Calculated properties

Within rev-vdW-DF2, the reaction CHCHCCHCCH* → CHCHCCHCC* + H* on Ir(100) (remark: not checked against measurements) is found to have a reaction energy (each species adsorbed separately) of 0.18 eV.